Within DFT-r2SCAN, the (O_C + Ge_Si) complex in 4H-SiC (lowest-energy configuration for each charge state) (remark: not checked against measurements) is found to have a relaxation volume (charge +2, Fermi level at the valence band top) of 1.9 Å³, a relaxation volume (charge +2, Fermi level at the conduction band bottom) of 2.6 Å³, a slope of the formation energy with tensile biaxial strain in the (001) plane (charge +2, Fermi level at the valence band top) of -103 meV/% and a slope of the formation energy with tensile strain under uniaxial stress along [100] (charge +2, Fermi level at the valence band top) of -41 meV/%.